wurtzite GaN, Be-Mn pair (Be_i–Mn_Ga), charge +2, spin 2, about Cs symmetry, nucleus: Ga with 4 N at 1.94 to 1.95 Å, 3.18 Å from the atom with the most spin, mean of 2 alike by PBEsol on HSE06 geometries (remark: the isotropic part lacks core polarization) -> gallium-69 contact hyperfine constant 18.5 MHz, ⁶⁹Ga anisotropic hyperfine parameter b (A∥ = a + 2b) 1.25 MHz
beta-Ga2O3 (No. 12), Li-Zn pair (Li_i–Zn_Ga), charge +1, spin 1/2, on the Ga site with 4 O at a mean 1.84 Å, about C1 symmetry, nucleus: Ga with 6 O at 1.92 to 2.08 Å, 2.01 Å from the atom with the most spin by PBEsol on HSE06 geometries (remark: the isotropic part lacks core polarization) -> gallium-69 contact hyperfine constant -42.1 MHz, ⁶⁹Ga anisotropic hyperfine parameter b (A∥ = a + 2b) -0.16 MHz
zincblende GaP (No. 216), P-on-Ga antisite (P_Ga), charge -1, spin 1/2, about C3v symmetry, nucleus: Ga with 4 P at 2.32 to 2.38 Å, 4.66 Å from the atom with the most spin, mean of 3 alike by DD-PBE0 on HSE06 geometries (remark: the isotropic part lacks core polarization) -> gallium-69 contact hyperfine constant -3.89 MHz, ⁶⁹Ga anisotropic hyperfine parameter b (A∥ = a + 2b) 0.32 MHz